* HgZnSe2 [Pna21], (100) surface, 10.7 Å film: r²SCAN surface energy σ 0.25 J/m^2
* ThCd2 [P6/mmm]: HISS (remark: doubtful) density of states N(E) averaged over approximately EF ± 0.2 eV 0.703 states/eV per atom, ⟨vF⟩ 4.999 10⁵ m/s